DFT results

Within HSE06 + spin-orbit coupling, n-type conduction in half-Heusler ScRhTe is found to have a Seebeck coefficient α for a doping density of 1e+18/cm³ at 300 K of -552 uV/K, a Seebeck coefficient α for a doping density of 1e+19/cm³ at 300 K of -359 uV/K, a Seebeck coefficient α for a doping density of 1e+20/cm³ at 300 K of -183 uV/K and a Seebeck coefficient α for a doping density of 1e+21/cm³ at 300 K of -48 uV/K.

trigonal SrCo$_{2}$F$_{6}$ (P-31m, #162) was studied in r2SCAN+U, where its mean Sr on-site force constant equals 124 N/m, its mean Co on-site force constant equals 214 N/m and its mean F on-site force constant equals 99 N/m.

Within r2SCAN+rVV10, 1T-zirconium ditelluride (at 300 K) is found to have an upper cut-off frequency enclosing 50% of the integrated spectral thermal conductivity κ(ω) of 45 1/cm and an upper cut-off frequency enclosing 90% of the integrated spectral thermal conductivity κ(ω) of 115 1/cm.

tetragonal K$_{5}$CuPoO$_{2}$ (P4/mmm, #123) (at 300 K) was studied in r2SCAN+rVV10, where its lattice thermal conductivity equals 1.7 W/(m·K), its κ$_{lat}$ without phonon-isotope scattering equals 1.7 W/(m·K), its κ$_{lat}$ (grain size 100 nm) equals 1.3 W/(m·K), its phonon thermal diffusivity D$_{ph}$ equals 1.3 mm²/s, its C$_{V}$ equals 1.34 MJ/(m³ K) and its heat-capacity-weighted mean anharmonic linewidth relative to frequency (%) equals 3.1.

orthorhombic K$_{2}$PdBrCl$_{3}$ (Amm2, #38) was studied in r2SCAN+rVV10, where its largest phonon frequency in the Brillouin zone equals 335 1/cm, its maximum ω$_{LO}$(Γ) equals 335 1/cm, its arithmetic mean of the phonon frequencies equals 143 1/cm, its Debye temperature θ$_{D}$ from the average phonon frequency equals 274 K, its largest gap in the phonon spectrum equals 60 1/cm and its zero-point vibrational energy equals 26.6 meV atom⁻¹.

rhombohedral ZnSnO$_{3}$ (zinc metastannate) (R-3c, #167) was studied in r2SCAN (remark: has imaginary modes), where its most imaginary phonon frequency equals -78 1/cm, its largest phonon frequency in the Brillouin zone equals 711 1/cm and its maximum ω$_{LO}$(Γ) equals 711 1/cm.

Within HSE06 + spin-orbit coupling, n-type conduction in orthorhombic Mg$_{2}$CdZn$_{2}$Se$_{5}$ (Imm2, #44) is found to have a Seebeck coefficient α for a doping density of 1e+18/cm³ at 900 K of -409 uV/K, a Seebeck coefficient α for a doping density of 1e+19/cm³ at 900 K of -219 uV/K and a Seebeck coefficient α for a doping density of 1e+20/cm³ at 900 K of -76 uV/K.

Holes in Rb2KBiF6 (Fm-3m) was studied in r2SCAN + spin-orbit coupling, where its peak τ-scaled power factor σS²/τ at 300 K equals 15 ×10¹⁰ W/(m K² s), its peak τ-scaled power factor σS²/τ at 600 K equals 15 ×10¹⁰ W/(m K² s) and its peak τ-scaled power factor σS²/τ at 900 K equals 13 ×10¹⁰ W/(m K² s).

Within r2SCAN and r2SCAN+rVV10, Ba2Zr3S8 (C2/m) is found to have a low-frequency dielectric constant of 20.3.

Within r2SCAN+rVV10, orthorhombic silicon diselenide (Ibam, #72) is found to have an rms displacement of Si along the a axis at 298 K of 0.155 angstrom, an rms displacement of Si along the b axis at 298 K of 0.158 angstrom, a √⟨u_c²⟩ of Si at 298 K of 0.120 angstrom, an rms displacement of Se along the a axis at 298 K of 0.170 angstrom, an rms displacement of Se along the b axis at 298 K of 0.177 angstrom and a √⟨u_c²⟩ of Se at 298 K of 0.141 angstrom.

Within r2SCAN, orthorhombic Lu(SeO$_{3}$)Cl (Pnma, #62) is found to have a maximum polar-mode LO frequency ω$_{LO}$ of 908 1/cm.

triclinic Ag$_{2}$CuPO$_{4}$ (P1, #1) was studied in r2SCAN, where its F$_{vib}$(50 K) equals 65 meV atom⁻¹, its F$_{vib}$(100 K) equals 61 meV atom⁻¹, its F$_{vib}$(200 K) equals 45 meV atom⁻¹, its F$_{vib}$(298 K) equals 21 meV atom⁻¹, its F$_{vib}$(600 K) equals -89 meV atom⁻¹ and its F$_{vib}$(1000 K) equals -290 meV atom⁻¹.

Within r2SCAN + spin-orbit coupling, holes in K2P2S6 (Immm) is found to have a Seebeck coefficient α for a doping density of 1e+18/cm³ at 900 K of 728 uV/K, a Seebeck coefficient α for a doping density of 1e+19/cm³ at 900 K of 529 uV/K, a Seebeck coefficient α for a doping density of 1e+20/cm³ at 900 K of 332 uV/K and a Seebeck coefficient α for a doping density of 1e+21/cm³ at 900 K of 144 uV/K.

Within HSE06 + spin-orbit coupling, hole carriers in calcium hydroxide-II is found to have a peak τ-scaled power factor σS²/τ at 300 K of 24 ×10¹⁰ W/(m K² s), a peak τ-scaled power factor σS²/τ at 600 K of 38 ×10¹⁰ W/(m K² s) and a peak τ-scaled power factor σS²/τ at 900 K of 42 ×10¹⁰ W/(m K² s).

monoclinic SrTa$_{2}$V$_{2}$O$_{11}$ (Cm, #8) was studied in r2SCAN (remark: has imaginary modes), where its most imaginary phonon frequency equals -40 1/cm, its largest phonon frequency in the Brillouin zone equals 1045 1/cm and its maximum ω$_{LO}$(Γ) equals 1045 1/cm.

Within r2SCAN, monoclinic Ca$_{2}$WO$_{5}$ (C2, #5) (at 300 K) is found to have an upper cut-off frequency enclosing 50% of the integrated spectral thermal conductivity κ(ω) of 54 1/cm and an upper cut-off frequency enclosing 90% of the integrated spectral thermal conductivity κ(ω) of 234 1/cm.